{"compound": "Ti2Ni3Si4", "space_group": "Cmce", "method": "PET-OMat-S (machine-learned potential)", "remark": "without LO-TO splitting", "ω_max(Γ) [cm^-1]": 484}
{"compound": "Ni2AgAl3", "space_group": "No. 123", "method": "PBEsol", "remark": "without LO-TO splitting", "ω_max(Γ) [cm^-1]": 356}
{"compound": "RbTlCdSe2", "space_group": "No. 12", "method": "PET-OMat-S+D3(BJ) (machine-learned potential)", "remark": "without LO-TO splitting", "ω_max(Γ) [cm^-1]": 170}
{"compound": "ThPtIn", "space_group": "No. 189", "method": "PET-OMat-S (machine-learned potential)", "remark": "without LO-TO splitting", "ω_max(Γ) [cm^-1]": 161}
{"compound": "Ti2FeIr", "space_group": "No. 123", "method": "PBEsol", "remark": "without LO-TO splitting", "ω_max(Γ) [cm^-1]": 358}
{"compound": "BaLaBi", "space_group": "No. 139", "method": "PBEsol", "remark": "without LO-TO splitting", "ω_max(Γ) [cm^-1]": 104}
{"compound": "HfGeSi2O8", "space_group": "No. 35", "method": "SevenNet-0 (machine-learned potential)", "remark": "without LO-TO splitting", "ω_max(Γ) [cm^-1]": 876}
{"compound": "Ir3RhAl4", "space_group": "No. 139", "method": "PBEsol", "remark": "without LO-TO splitting", "ω_max(Γ) [cm^-1]": 432}